Formula	Symmetry	Theory	Field gradient Vzz (Sc) [×10²¹ V/m²]	Field gradient's asymmetry (Sc)	Quadrupole coupling size (Sc) [MHz]	Highest NQR line (Sc) [MHz]	Field gradient Vzz (W) [×10²¹ V/m²]	Field gradient's asymmetry (W)
tetragonal Sc₂WNi₉	P4/mmm	r2SCAN	-0.08	0.00	0.410	0.088	2.38	0.00